- low-density a-InGaZnO<sub>4</sub> (ρ = 5.53 g/cm³), Ga atom (bonded to 4 O; 3.51 Å from the defect) at an O vacancy holding one H (charge -1; as H on metal; the missing O was bonded to 4 In; nearest metals In at 1.9 Å, In at 2.0 Å, In at 2.5 Å, In at 2.7 Å and Ga at 3.6 Å): LAK on r2SCAN geometries (remark: such values missed their lab check; a learned potential made the glass; metals trap two of the electrons, and in HSE06 such forms are almost never as stable as charge +1; includes a lasting rearrangement of the glass) ⁷¹Ga C_Q -12.0 MHz